Compound, Space group, Case, Theory, ΔV/V [%]
La3ScGe3, P-6m2, at 3 gigapascals, LDA, -4.410
PbSi7C4Ge4, P3m1, at 7.5 gigapascals, PBEsol, -7.678
C40 CrSi2, P6222, at 1.5 GPa, r²SCAN, -0.672
1T-titanium diselenide, -, at 6 gigapascals, r²SCAN+D3(BJ), -10.73
Ge2ScGaS5, P3m1, at 4 GPa, rev-vdW-DF2, -6.399
PdIrGe, P63/mmc, at 8 GPa, PBEsol, -3.090
hexagonal delafossite YCuO2, -, at 9 gigapascals, PBE, -6.679
HfZr2SiO8, I-4, at 10 gigapascals, PBE, -4.249